DFT results

Q: What does rev-vdW-DF2//r2SCAN+rVV10 give for the removal of one surface atom as Cu(g) on Cu(100) surface carrying 1.0 adsorbed iodine atoms per nm², with no termination before adsorption (1.01 nm^2 surface supercell) (remark: not checked against measurements; an upper bound)?
A: The removal energy at the easiest site found, with any ligands taken from the surface is 4.02 eV.

Task: estimate the rev-vdW-DF2//r2SCAN+rVV10 result for the removal of one surface atom as SiBr4(g) on H-terminated Si(110) (one H per top Si atom) with 9.6 H per nm² replaced by Br (1.25 nm^2 surface supercell) (remark: not checked against measurements; a rebuilt layer, which a real surface needn't reach; an upper bound).
Answer: removal energy at the easiest site found, with any ligands taken from the surface 3.92 eV

Task: estimate the rev-vdW-DF2//r2SCAN+rVV10 result for the removal of one surface atom as NiCl2(g) on Ni(111) surface carrying 4.8 adsorbed chlorine atoms per nm², with no termination before adsorption (0.62 nm^2 surface supercell) (remark: not checked against measurements; an upper bound; its electronic state is in doubt).
Answer: removal energy at the easiest site found, with any ligands taken from the surface 4.97 eV

Task: estimate the RPBE//r2SCAN+rVV10 result for the removal of one surface atom as AlCl3(g) on AlN(10-10), with one OH on each top Al and one H on each top N, after replacing 4.3 OH per nm² by Cl (0.93 nm^2 surface supercell) (remark: not checked against measurements; an upper bound; the starting surface has a lower form).
Answer: removal energy at the easiest site found, with any ligands taken from the surface 4.62 eV

Task: estimate the RPBE//r2SCAN+rVV10 result for the removal of one surface atom as SiCl4(g) on initially clean, siloxane-terminated α-quartz SiO₂(0001) surface after adsorption of 2.8 HCl molecules per nm² (1.44 nm^2 surface supercell) (remark: not checked against measurements; a rebuilt layer, which a real surface needn't reach; an upper bound).
Answer: removal energy at the easiest site found, with any ligands taken from the surface 5.21 eV

Q: What does rev-vdW-DF2//r2SCAN+rVV10 give for the removal of one surface atom as H2O(g) on hydroxyl-covered MgO(111) with a starting bridging OH coverage of 13.1 nm⁻², after HF adsorption to 1.1 nm⁻² (0.92 nm^2 surface supercell) (remark: not checked against measurements; a rebuilt layer, which a real surface needn't reach; an upper bound)?
A: The removal energy at the easiest site found, with any ligands taken from the surface is 0.57 eV.

Q: What does r2SCAN+rVV10 give for the removal of one surface atom as Mo(g) on initially bare Mo(110), after adsorbing 10.7 N per nm² (0.84 nm² cell) (remark: not checked against measurements; a rebuilt layer, which a real surface needn't reach; an upper bound)?
A: The removal energy at the easiest site found, with any ligands taken from the surface is 5.84 eV.

Q: What does HSE06//r2SCAN+rVV10 give for the removal of one surface atom as LaBr3(g) on rearranged hydroxylated hexagonal La₂O₃(0001) surface with OH groups, after substitution of Br for 7.5 OH per nm² (1.20 nm^2 surface supercell) (remark: not checked against measurements; a rebuilt layer, which a real surface needn't reach; an upper bound)?
A: The removal energy at the easiest site found, with any ligands taken from the surface is 5.11 eV.

Task: estimate the r2SCAN+rVV10 result for the removal of one surface atom as AlCl(g) on Al(110) surface carrying 1.1 adsorbed chlorine atoms per nm², with no termination before adsorption (0.90 nm^2 surface supercell) (remark: not checked against measurements; an upper bound).
Answer: removal energy at the easiest site found, with any ligands taken from the surface 2.56 eV

Q: What does r2SCAN+rVV10 give for the removal of one surface atom as ZnBr2(g) on wurtzite ZnO(10-10) (initially clean) at a coverage of 4.5 HBr/nm² (1.34 nm^2 surface supercell) (remark: not checked against measurements; an upper bound)?
A: The removal energy at the easiest site found, with any ligands taken from the surface is 3.63 eV.

Q: What does HSE06//r2SCAN+rVV10 give for the removal of one surface atom as GeI(g) on H-terminated Ge(111) (one H per top Ge atom) with 2.4 H per nm² replaced by I (1.25 nm^2 surface supercell) (remark: not checked against measurements; an upper bound)?
A: The removal energy at the easiest site found, with any ligands taken from the surface is 4.84 eV.

Q: What does RPBE//r2SCAN+rVV10 give for the removal of one surface atom as InF3(g) on initially bare InP(110), after adsorbing 4.1 HF per nm² (1.47 nm² cell) (remark: not checked against measurements; a rebuilt layer, which a real surface needn't reach; an upper bound)?
A: The removal energy at the easiest site found, with any ligands taken from the surface is 2.50 eV.

Q: What does HSE06//r2SCAN+rVV10 give for the removal of one surface atom as GaF3(g) on hydroxylated β-Ga₂O₃(010) (5.8 terminal and 5.8 bridging OH/nm²) after adsorption of 4.4 HF/nm² (1.37 nm^2 surface supercell) (remark: not checked against measurements; an upper bound)?
A: The removal energy at the easiest site found, with any ligands taken from the surface is 5.22 eV.

Q: What does RPBE//r2SCAN+rVV10 give for the removal of one surface atom as NH3(g) on initially bare GaN(10-10), after adsorbing 3.0 HCl per nm² (0.99 nm² cell) (remark: not checked against measurements; an upper bound)?
A: The removal energy at the easiest site found, with any ligands taken from the surface is 4.58 eV.

Task: estimate the rev-vdW-DF2//r2SCAN+rVV10 result for the removal of one surface atom as SiF4(g) on β-Si₃N₄(0001) with 6.0 × 10¹⁴ F/cm² and 6.0 × 10¹⁴ NH/cm², after taking up 0.7 × 10¹⁴ HF/cm² (1.50 nm^2 surface supercell) (remark: not checked against measurements; an upper bound).
Answer: removal energy at the easiest site found, with any ligands taken from the surface 5.31 eV

Task: estimate the r2SCAN+rVV10 result for the removal of one surface atom as TiH(g) on initially bare TiN(100), after adsorbing 5.6 H per nm² (0.71 nm² cell) (remark: not checked against measurements; a rebuilt layer, which a real surface needn't reach; an upper bound).
Answer: removal energy at the easiest site found, with any ligands taken from the surface 7.39 eV

Task: estimate the rev-vdW-DF2//r2SCAN+rVV10 result for the removal of one surface atom as Ni(g) on (010) surface of NiSi (indexed in Pnma with b as the shortest axis), initially clean, following adsorption of 10.6 chlorine atoms per nm² (1.13 nm^2 surface supercell) (remark: not checked against measurements; a rebuilt layer, which a real surface needn't reach; an upper bound; the starting surface has a lower form).
Answer: removal energy at the easiest site found, with any ligands taken from the surface 5.51 eV

Task: estimate the r2SCAN+rVV10 result for the removal of one surface atom as SCl2(g) on 2D MoS₂ (one monolayer thick) after swapping 2.9 S atoms per square nanometre for Cl (1.40 nm^2 surface supercell) (remark: not checked against measurements; an upper bound).
Answer: removal energy at the easiest site found, with any ligands taken from the surface 6.40 eV

Task: estimate the rev-vdW-DF2//r2SCAN+rVV10 result for the removal of one surface atom as W(g) on W(110) surface carrying 7.1 adsorbed hydrogen atoms per nm², with no termination before adsorption (0.85 nm^2 surface supercell) (remark: not checked against measurements; an upper bound).
Answer: removal energy at the easiest site found, with any ligands taken from the surface 10.18 eV

Task: estimate the r2SCAN+rVV10 result for the removal of one surface atom as SiCl3(g) on initially bare Si0.5Ge0.5(100), with buckled dimers (p(2×2)), after adsorbing 4.9 HCl per nm² (1.23 nm^2 surface supercell) (remark: not checked against measurements; a rebuilt layer, which a real surface needn't reach; an upper bound; one random arrangement of the alloy).
Answer: removal energy at the easiest site found, with any ligands taken from the surface 2.94 eV

Q: What does HSE06//r2SCAN+rVV10 give for the removal of one surface atom as InF3(g) on hydroxylated bixbyite In2O3(111), with 3.4 bridging OH per nm², after adsorbing 3.4 HF per nm² (1.78 nm² cell) (remark: not checked against measurements; a rebuilt layer, which a real surface needn't reach; an upper bound)?
A: The removal energy at the easiest site found, with any ligands taken from the surface is 5.08 eV.

Q: What does RPBE//r2SCAN+rVV10 give for the removal of one surface atom as AlF3(g) on rearranged form of amorphous Al2O3 with OH, after replacing 3.6 OH per nm² by F (1.11 nm² cell) (remark: not checked against measurements; a rebuilt layer, which a real surface needn't reach; an upper bound; one patch of a glass that a learned potential made)?
A: The removal energy at the easiest site found, with any ligands taken from the surface is 3.04 eV.

Q: What does HSE06//r2SCAN+rVV10 give for the removal of one surface atom as HfF4(g) on OH-covered m-HfO₂(-111) with 2.3 nm⁻² on-top and 2.3 nm⁻² bridge-bonded OH, after one-for-one F-for-OH exchange of 4.6 OH nm⁻² (1.31 nm^2 surface supercell) (remark: not checked against measurements; an upper bound)?
A: The removal energy at the easiest site found, with any ligands taken from the surface is 7.37 eV.

Task: estimate the rev-vdW-DF2//r2SCAN+rVV10 result for the removal of one surface atom as H2O(g) on HCl/m-ZrO₂(-111) at a coverage of 1.5 HCl per nm², starting from the clean surface (1.33 nm^2 surface supercell) (remark: not checked against measurements; an upper bound).
Answer: removal energy at the easiest site found, with any ligands taken from the surface 2.26 eV